Computed values

[PBEsol] Ca₂Mg₂AsS₂Cl (space group No. 44) (remark: without LO-TO splitting): top zone-centre optical mode = 307 cm-1
[MACE-MPA-0 (machine-learned potential)] LaAs2O4I (space group P4/mmm) (remark: without LO-TO splitting): top zone-centre optical mode = 452 cm-1
[PET-OMAD-S (machine-learned potential)] Pd2AgZn (space group Fm-3m) (remark: without LO-TO splitting): top zone-centre optical mode = 203 cm-1
[PET-OMAD-S (machine-learned potential)] GaAu₂Sb (space group No. 166) (remark: doubtful: it relaxed to a cell whose proportions differ from the given one's by over 8%; without LO-TO splitting): top zone-centre optical mode = 180 cm-1
[HSE06] Ir2PdGa3 (space group P4/mmm), +3% shear strain between [100] and [001] (remark: without LO-TO splitting): top zone-centre optical mode = 255 cm-1
[r2SCAN] SrIrCuZn (space group No. 160), -1.5% [1-100] uniaxial strain, lateral dimensions fixed (remark: without LO-TO splitting): top zone-centre optical mode = 254 cm-1
[PET-MAD-S 1.6 (machine-learned potential)] Ag₂AuIn (space group No. 216) (remark: without LO-TO splitting): top zone-centre optical mode = 128 cm-1
[PBEsol] NiCu₃Ga₂ (space group No. 164) (remark: without LO-TO splitting): top zone-centre optical mode = 272 cm-1